First-principles data

| formula | space group | functional | remark | ΔE_mix vs. I4/mcm InSe and I4/mcm GaSe [meV atom⁻¹] |
|---|---|---|---|---|
| InGaSe2 | P4/nbm | PET-OMat-S (machine-learned potential) | doubtful: the cell and its end members may not have kept one structure | 14.66 |